First-principles data

Q: What does PBEsol give for the open step along [11-2] on the N-terminated (111) surface of TiN (Fm-3m) (unreconstructed single-layer step, from vicinal (375) with terrace width 7.4 Å, most stable edge termination in PBEsol at midpoint chemical potentials, its lowest-coordinated atom being 3-fold coordinated N, deficient by 1 N per period relative to the bulk and terraces) (remark: such dipoles came out smaller than the few measured ones)?
A: The electric dipole moment of one repeat length of step (positive for work function change ΔΦ < 0) is 2.401 D.

Task: estimate the RPBE on rescaled PBEsol geometries result for the ledge along [1-10] on the (110)-oriented surface of MoSi2 (C11b structure, unreconstructed, one layer high, from the vicinal (1 1 -1) surface with terraces 7.8 Å wide, lowest-energy edge termination in PBEsol at midway chemical potentials, whose least coordinated atom is Si with 5 neighbours, with 1 more Si atom per period than the crystal and its terraces would have) (remark: such dipoles came out smaller than the few measured ones).
Answer: electric dipole moment of one repeat length of step (positive for work function change ΔΦ < 0) -0.217 D

Task: estimate the PBEsol result for the ledge along [1-210] characteristic of vicinal planes tilted towards (10-10) from the (10-11) face of Ru (P63/mmc) (monolayer-high step on the unreconstructed (20-21) vicinal surface, 8.5 Å wide terraces with closely spaced top two planes, PBEsol minimum-energy edge termination with 8-fold coordinated Ru as its least coordinated atom) (remark: such dipoles came out smaller than the few measured ones).
Answer: electric dipole moment of one repeat length of step (positive for work function change ΔΦ < 0) 0.058 D

Task: estimate the r2SCAN+rVV10 on rescaled PBEsol geometries result for the A-type step on the (111) surface of NiSi2 (fluorite structure, unreconstructed, terraces terminated by a complete Si-Ni-Si trilayer, single-layer step, from vicinal (113) with terrace width 5.5 Å, third most stable edge termination in PBEsol at mid-range chemical potentials, lowest-coordinated atom 4-fold Ni, Si deficit of 1 per period relative to bulk plus terraces) (remark: such dipoles came out smaller than the few measured ones).
Answer: electric dipole moment of one repeat length of step (positive for work function change ΔΦ < 0) 0.097 D

Q: What does LDA on rescaled PBEsol geometries give for a step running parallel to [011] on Al-terminated (100) terraces of RuAl (Pm-3m) (unreconstructed, one layer high, from the vicinal (2 -1 1) surface with terraces 4.2 Å wide, second lowest-energy edge termination in PBEsol at midway chemical potentials, whose least coordinated atom is Al with 4 neighbours, with 1 more Al atom per period than the crystal and its terraces would have) (remark: such dipoles came out smaller than the few measured ones)?
A: The electric dipole moment of one repeat length of step (positive for work function change ΔΦ < 0) is -0.493 D.

Task: estimate the RPBE on rescaled PBEsol geometries result for the A step (close-packed, with a square microfacet) on the (111) surface of Al (Fm-3m) (unreconstructed, one layer high, from the vicinal (112) surface with terraces 6.6 Å wide) (remark: such dipoles came out smaller than the few measured ones).
Answer: electric dipole moment of one repeat length of step (positive for work function change ΔΦ < 0) -0.062 D

Q: What does PBEsol give for a step running parallel to [011] on Al-terminated (100) terraces of NiAl (Pm-3m) (unreconstructed, one layer high, from the vicinal (6 -1 1) surface with terraces 12.2 Å wide, second lowest-energy edge termination in PBEsol at midway chemical potentials, whose least coordinated atom is Al with 6 neighbours, stoichiometric) (remark: such dipoles came out smaller than the few measured ones)?
A: The electric dipole moment of one repeat length of step (positive for work function change ΔΦ < 0) is 0.067 D.

Q: What does PBEsol give for the ledge along [011] on the (100)-oriented surface of Ir (Fm-3m) (non-reconstructed (3 -1 1) vicinal slab, 1 ML step height, 4.1 Å terrace width) (remark: such dipoles came out smaller than the few measured ones)?
A: The electric dipole moment of one repeat length of step (positive for work function change ΔΦ < 0) is 0.100 D.

Q: What does r2SCAN+rVV10 on rescaled PBEsol geometries give for the open [11-2] step on the (111) surface of CoSi2 (fluorite structure, unreconstructed, terraces terminated by a complete Si-Co-Si trilayer, single-layer step, from vicinal (153) with terrace width 5.6 Å, third most stable edge termination in PBEsol at mid-range chemical potentials, lowest-coordinated atom 4-fold Co, Si deficit of 1 per period relative to bulk plus terraces) (remark: such dipoles came out smaller than the few measured ones)?
A: The electric dipole moment of one repeat length of step (positive for work function change ΔΦ < 0) is 0.827 D.

Q: What does RPBE on rescaled PBEsol geometries give for the ledge along [010] on the (100)-oriented surface of Cu (Fm-3m) (non-reconstructed (301) vicinal slab, 1 ML step height, 5.3 Å terrace width) (remark: such dipoles came out smaller than the few measured ones)?
A: The electric dipole moment of one repeat length of step (positive for work function change ΔΦ < 0) is 0.073 D.

Q: What does r2SCAN+rVV10 on rescaled PBEsol geometries give for the step along [010] on the (100) surface of Rh (Fm-3m) (unreconstructed, one layer high, from the vicinal (401) surface with terraces 7.5 Å wide) (remark: such dipoles came out smaller than the few measured ones)?
A: The electric dipole moment of one repeat length of step (positive for work function change ΔΦ < 0) is 0.240 D.

Q: What does RPBE on rescaled PBEsol geometries give for the ledge along [1-10] on the (110)-oriented surface of Mo (Im-3m) (non-reconstructed (7 7 -2) vicinal slab, 1 ML step height, 10.9 Å terrace width) (remark: such dipoles came out smaller than the few measured ones)?
A: The electric dipole moment of one repeat length of step (positive for work function change ΔΦ < 0) is 0.353 D.